DFT results

We ran DFT-r2SCAN on an O atom (bonded to 2 In and 1 Zn; 3.21 Å from the defect) at interstitial H (charge +1; as a hydroxyl; nearest metals Zn at 2.7 Å, Zn at 2.7 Å, Zn at 2.7 Å, Zn at 3.5 Å and In at 3.8 Å) in low-density a-InGaZnO₄ model with ρ = 5.24 g·cm⁻³ (remark: such values missed their lab check; a learned potential made the glass; the sign means little, as η is near 1) and found that its nuclear quadrupole coupling constant C_Q of ¹⁷O is -4.60 MHz and its electric field gradient asymmetry parameter is 0.97.